Computed values

compound, space group, case, theory, total energy per atom referenced to zero strain [meV/atom], "average in-plane normal stress (+ tensile, − compressive) [GPa]"
KInO2, P6_3/mmc, "(11-20) biaxial strain, ε = -1%", r²SCAN+D4, 1.784, -2.015